Relaxed structures from a DFT study of the etch step *Ga + *NH2 + HF(g) + H2O(g) → *Ga-F + H2O(g) + NH3(g) (HF turning NH2 into NH3, with H2O as the proton's relay) on GaN(10-10), with one NH2 on each top Ga and one H on each top N

They can include metastable forms, forms that only their symmetry keeps from distorting, and reference structures, such as a clean host or a free molecule. Many lattices were held, and may come from another functional. Learned potentials proposed many of the starting structures, and made any amorphous part.

A slab (1 F, 48 Ga, 39 H, 60 N and 1 O atoms), relaxed in r2SCAN+rVV10 with the first 72 atoms held:
149
Lattice="10.8451 0 0 -4.9375 9.0948 0 0 0 27.5" pbc="T T F"
H 2.153 0.94 6
H 4.947 2.454 6.001
H 7.739 3.969 6
H -0.313 5.485 6.001
H 2.476 7.003 6
H 5.271 8.517 6.001
H 4.32 0.944 6.148
H 7.113 2.458 6.148
H -0.94 3.975 6.149
H 1.854 5.49 6.149
H 4.644 7.007 6.148
H -3.407 8.523 6.148
N 1.445 0.383 6.471
N 4.237 1.899 6.471
N 7.03 3.414 6.471
N -1.023 4.93 6.472
N 1.769 6.446 6.472
N 4.561 7.962 6.471
H 8.385 1.216 7.479
H 0.332 2.733 7.479
H 3.125 4.248 7.479
H 5.918 5.764 7.479
H -2.135 7.279 7.479
H 0.656 8.796 7.479
Ga 1.394 0.711 8.309
Ga 4.186 2.227 8.309
Ga 6.979 3.743 8.309
Ga -1.074 5.258 8.309
Ga 1.718 6.775 8.31
Ga 4.51 8.29 8.309
N 8.537 0.934 8.448
N 0.484 2.45 8.448
N 3.276 3.966 8.448
N 6.068 5.481 8.448
N -1.985 6.997 8.448
N 0.807 8.513 8.448
Ga 6.809 0.778 9.312
N 3.084 0.95 9.274
Ga -1.244 2.294 9.312
N 5.876 2.466 9.274
Ga 1.548 3.81 9.312
N 8.668 3.982 9.274
Ga 4.341 5.326 9.312
N 0.615 5.498 9.275
Ga -3.712 6.841 9.312
N 3.407 7.013 9.274
Ga -0.92 8.357 9.312
N 6.199 8.529 9.274
N 7.122 0.198 11.127
Ga 2.79 1.514 11.105
N -0.93 1.714 11.127
Ga 5.582 3.03 11.106
N 1.862 3.23 11.127
Ga 8.374 4.546 11.106
N 4.654 4.745 11.127
Ga 0.321 6.062 11.106
N -3.399 6.261 11.127
Ga 3.113 7.577 11.106
N -0.607 7.777 11.128
Ga 5.905 9.093 11.105
Ga 5.421 0.001 12.048
N 1.697 0.198 12.031
Ga 8.213 1.517 12.047
N 4.489 1.714 12.031
Ga 0.16 3.033 12.048
N 7.282 3.229 12.032
Ga 2.952 4.549 12.048
N -0.771 4.745 12.031
Ga 5.745 6.064 12.048
N 2.021 6.261 12.031
Ga -2.309 7.58 12.048
N 4.813 7.777 12.031
Ga 1.388 0.757 13.865
N 8.52 0.957 13.881
Ga 4.184 2.275 13.865
N 0.464 2.473 13.882
Ga 6.978 3.792 13.86
N 3.255 3.989 13.883
Ga -1.074 5.305 13.866
N 6.048 5.506 13.879
Ga 1.719 6.823 13.866
N -2.003 7.02 13.881
Ga 4.509 8.339 13.87
N 0.79 8.537 13.88
Ga 6.821 0.76 14.808
N 3.089 0.952 14.784
Ga -1.235 2.273 14.813
N 5.888 2.473 14.777
Ga 1.557 3.785 14.811
N 8.679 3.985 14.784
Ga 4.349 5.31 14.808
N 0.629 5.502 14.793
Ga -3.707 6.826 14.807
N 3.415 7.022 14.797
Ga -0.909 8.337 14.803
N 6.206 8.539 14.801
Ga 10.836 0.01 16.633
N 7.126 0.208 16.643
Ga 2.767 1.523 16.602
Ga 5.583 3.062 16.594
N 1.853 3.227 16.65
Ga 8.345 4.565 16.599
N 4.653 4.756 16.638
Ga 0.319 6.084 16.608
N -3.401 6.271 16.63
Ga 3.111 7.603 16.62
N -0.591 7.786 16.641
N -0.925 1.715 16.651
N 4.496 1.704 17.437
N 1.716 0.164 17.504
N 7.294 3.2 17.487
N -0.776 4.737 17.466
N 2.041 6.23 17.498
N 4.825 7.746 17.514
Ga 5.439 0 17.584
Ga 8.236 1.498 17.619
Ga 0.169 3.022 17.612
Ga 2.987 4.497 17.599
Ga 5.773 6.029 17.623
Ga -2.276 7.543 17.598
H 4.317 2.047 18.383
H 7.059 3.618 18.405
H -0.97 5.02 18.427
H 1.606 0.437 18.489
H 1.87 6.545 18.455
H 4.606 8.102 18.452
N 6.245 5.312 19.292
N 8.566 0.828 19.358
N 3.242 3.923 19.398
N -2.071 7.001 19.39
N 0.416 2.882 19.465
N 0.736 8.864 19.455
H 7.066 5.813 19.646
H 9.491 1.117 19.67
H 2.289 3.756 19.75
H -1.167 6.642 19.677
H 1.709 8.722 19.721
H 0.184 8.11 19.848
H 0.82 2.04 19.869
H -0.411 3.115 20.005
H 3.632 4.666 19.972
H 5.548 5.306 20.027
H -2.33 7.736 20.045
H 7.924 1.196 20.056
H 3.921 2.488 20.221
H 4.752 1.059 20.276
F 1.953 0.55 20.415
H 2.897 1.018 20.584
O 4.044 1.622 20.715

A slab (1 F, 48 Ga, 34 H and 59 N atoms), relaxed in r2SCAN+rVV10 with the first 72 atoms held:
142
Lattice="10.8451 0 0 -4.9375 9.0948 0 0 0 27.5" pbc="T T F"
H 2.153 0.94 6
H 4.947 2.454 6.001
H 7.739 3.969 6
H -0.313 5.485 6.001
H 2.476 7.003 6
H 5.271 8.517 6.001
H 4.32 0.944 6.148
H 7.113 2.458 6.148
H -0.94 3.975 6.149
H 1.854 5.49 6.149
H 4.644 7.007 6.148
H -3.407 8.523 6.148
N 1.445 0.383 6.471
N 4.237 1.899 6.471
N 7.03 3.414 6.471
N -1.023 4.93 6.472
N 1.769 6.446 6.472
N 4.561 7.962 6.471
H 8.385 1.216 7.479
H 0.332 2.733 7.479
H 3.125 4.248 7.479
H 5.918 5.764 7.479
H -2.135 7.279 7.479
H 0.656 8.796 7.479
Ga 1.394 0.711 8.309
Ga 4.186 2.227 8.309
Ga 6.979 3.743 8.309
Ga -1.074 5.258 8.309
Ga 1.718 6.775 8.31
Ga 4.51 8.29 8.309
N 8.537 0.934 8.448
N 0.484 2.45 8.448
N 3.276 3.966 8.448
N 6.068 5.481 8.448
N -1.985 6.997 8.448
N 0.807 8.513 8.448
Ga 6.809 0.778 9.312
N 3.084 0.95 9.274
Ga -1.244 2.294 9.312
N 5.876 2.466 9.274
Ga 1.548 3.81 9.312
N 8.668 3.982 9.274
Ga 4.341 5.326 9.312
N 0.615 5.498 9.275
Ga -3.712 6.841 9.312
N 3.407 7.013 9.274
Ga -0.92 8.357 9.312
N 6.199 8.529 9.274
N 7.122 0.198 11.127
Ga 2.79 1.514 11.105
N -0.93 1.714 11.127
Ga 5.582 3.03 11.106
N 1.862 3.23 11.127
Ga 8.374 4.546 11.106
N 4.654 4.745 11.127
Ga 0.321 6.062 11.106
N -3.399 6.261 11.127
Ga 3.113 7.577 11.106
N -0.607 7.777 11.128
Ga 5.905 9.093 11.105
Ga 5.421 0.001 12.048
N 1.697 0.198 12.031
Ga 8.213 1.517 12.047
N 4.489 1.714 12.031
Ga 0.16 3.033 12.048
N 7.282 3.229 12.032
Ga 2.952 4.549 12.048
N -0.771 4.745 12.031
Ga 5.745 6.064 12.048
N 2.021 6.261 12.031
Ga -2.309 7.58 12.048
N 4.813 7.777 12.031
Ga 1.394 0.761 13.868
N 8.515 0.957 13.882
Ga 4.186 2.275 13.866
N 0.462 2.471 13.882
Ga 6.978 3.785 13.867
N 3.255 3.988 13.88
Ga -1.072 5.307 13.865
N 6.045 5.499 13.877
Ga 1.72 6.821 13.868
N -2.004 7.021 13.877
Ga 4.506 8.339 13.867
N 0.793 8.535 13.878
Ga 6.819 0.755 14.816
N 3.093 0.957 14.797
Ga 9.606 2.273 14.81
N 5.884 2.469 14.79
Ga 1.557 3.787 14.809
N -2.162 3.988 14.785
Ga 4.347 5.303 14.811
N 0.627 5.502 14.791
Ga 7.134 6.821 14.788
N 3.421 7.021 14.796
Ga -0.906 8.341 14.795
N 6.208 8.537 14.798
Ga 10.83 0.021 16.62
N 7.12 0.195 16.649
Ga 2.787 1.541 16.622
Ga 5.569 3.048 16.614
N 1.851 3.231 16.643
Ga 8.366 4.562 16.605
N 4.641 4.746 16.64
Ga 0.324 6.082 16.614
N 7.438 6.261 16.615
Ga 3.1 7.592 16.62
N -0.602 7.78 16.622
N 9.898 1.711 16.651
N 1.713 0.173 17.502
N 4.511 1.683 17.501
N 7.295 3.217 17.471
N -0.76 4.734 17.498
N 2.041 6.234 17.501
Ga -2.304 7.568 17.492
N 4.834 7.742 17.504
Ga 8.196 1.504 17.615
Ga 0.166 3.002 17.607
Ga 2.958 4.516 17.617
Ga 5.771 6.004 17.603
Ga 0.503 9.05 17.631
H 4.353 2.063 18.442
H 7.081 3.629 18.395
H -0.956 5.078 18.443
H 1.803 6.642 18.421
H 1.545 0.529 18.452
H 4.679 8.039 18.469
F -2.027 7.013 19.198
N 0.482 2.338 19.348
N 3.316 3.857 19.347
N 6.242 5.335 19.286
N 0.796 8.274 19.312
N 8.2 1.122 19.449
H 2.653 3.133 19.614
H -0.343 1.829 19.662
H 6.862 5.923 19.832
H -0.068 7.975 19.758
H 8.6 0.29 19.862
H 5.49 4.975 19.862
H 1.284 8.919 19.927
H 0.637 3.066 20.04
H 8.335 1.9 20.082
H 3.287 4.552 20.086
